Simulation summary

formula & space group & system & method & work function [eV] \\
\hline
tetragonal Fe₄Pt(110) surface & I4/m & top layer Fe, then Pt & DFT (r2SCAN) & 4.23 \\
monoclinic Sr₁₃Al₆Si₈O(100) surface & C2/m & top layer 2 Sr, then Sr & DFT (r2SCAN) & 2.29 \\